Task: estimate the RPBE result for substitutional Ti (for Al) at the NiAl/wurtzite-AlN (110)/(000-1) coincidence interface, AlN N-terminated (1 solute per 0.93 nm², 8:11 surface unit cell match, twist angle 12.4°, AlN strain 3.7% and -2.7%) (remark: not checked against measurements; an idealized interface, with no sites tried inside the AlN).
Answer: solute segregation energy to the energetically preferred site from a substitutional site in bulk NiAl (negative if bound) -0.68 eV

Task: estimate the DFT-r2SCAN result for Ni-substituting Mn at the [001] symmetric tilt Σ5 (210) grain boundary in CsCl-type NiAl (one impurity atom per 0.73 nm²) (remark: not checked against measurements).
Answer: solute segregation energy to the energetically preferred site from a substitutional site in bulk NiAl (negative if bound) -0.54 eV

Q: What does DFT-r2SCAN give for Mo substituting for Al at the coincidence interface of NiAl(110) with O-terminated α-quartz SiO2(0001) (substituting on the most compressed Al site, one solute atom per 1.74 nm², matched at 15:8 surface cells, rotated by 30°, SiO2 strained by 2.9% and 0.8%) (remark: not checked against measurements; an idealized interface, with no sites tried inside the SiO2; the partner has distorted)?
A: The E_seg vs. substitutional solute in bulk NiAl (E_seg < 0: segregation favored) is 1.27 eV.